Computed values

Q: What does PBEsol give for Pb2SnTiO6 [Fm-3m] (ε_biax = -2.25% in the (001) plane, all other strains zero)?
A: The hole conductivity effective mass (directional harmonic mean) is 0.471 m_0, the strain energy per atom is 18.54 meV per atom and the average in-plane stress (tensile positive) is -10.79 GPa.